formula	space group	functional	result
Zr8Co2Zn	C2/m, #12	DFT (r2SCAN)	nearest neighbours (Zr–Co) 2.42 Å; nearest neighbours (Zr–Zn) 2.77 Å
Ca3CoO6	C2	r2SCAN+U	nearest neighbours (Co–O) 1.76 Å; nearest neighbours (Ca–O) 2.30 Å
C6H5IO	P21/c, #14	r2SCAN+rVV10	nearest neighbours (C–H) 1.08 Å; nearest neighbours (C–C) 1.39 Å; nearest neighbours (O–I) 2.03 Å
Ba4TeSeS2	P2/m, #10	r2SCAN+rVV10	nearest neighbours (Ba–S) 3.20 Å; nearest neighbours (Ba–Se) 3.34 Å; nearest neighbours (Ba–Te) 3.40 Å